Calculated properties

| compound | space group | functional | result |
|---|---|---|---|
| cadmium manganese chloride (CdMn2Cl6) | P-31m, #162 | r2SCAN+U+rVV10 | electron density of states mass 0.59 m_e; effective density of conduction states at 300 K 1.1e+19 per cm³; distance to the next conduction band of its spin 0.40 eV; hole mass 5.5 m_e; hole density of states mass 11 m_e; effective density of valence states at 300 K 9.3e+20 per cm³ |
| V4OF11 | P1, #1 | r2SCAN+U | electron density of states mass 4.6 m_e; effective density of conduction states at 300 K 2.5e+20 per cm³; distance to the next conduction band of its spin 0.21 eV; distance to the conduction bottom of the other spin 1.16 eV; hole mass 11 m_e; hole density of states mass 4.2 m_e |
| C16H17AlBrNS | P-1, #2 | r2SCAN+rVV10 | electron density of states mass 6.1 m_e; effective density of conduction states at 300 K 3.8e+20 per cm³; distance to the next conduction band 0.03 eV; hole mass 47 m_e; hole density of states mass 17 m_e; effective density of valence states at 300 K 1.7e+21 per cm³ |
| RbNa2ZrF8 | P2/m | DFT (r2SCAN) | electron density of states mass 15 m_e; effective density of conduction states at 300 K 1.4e+21 per cm³; distance to the next conduction band of its spin 4.86 eV; hole density of states mass 24 m_e; effective density of valence states at 300 K 2.9e+21 per cm³; distance to the next valence band of its spin 0.16 eV |